Within r2SCAN on HSE06 geometries, the F-Ti pair (F$_{O}$–Ti$_{Hf}$) in polar orthorhombic HfO$_2$ (Pca2$_1$) (charge +2, spin 1/2, on the O site with 3 Hf at a mean 2.10 Å, about C1 symmetry, nucleus: Ti with 6 O at 1.88 to 2.10 Å and 1 F at 2.47 Å, part of the defect, 2.1 Å from the atom with the most spin) (remark: not checked against measurements; the electron may be partly the host's own) is found to have a ⁴⁷Ti quadrupolar coupling constant of 46.0 MHz.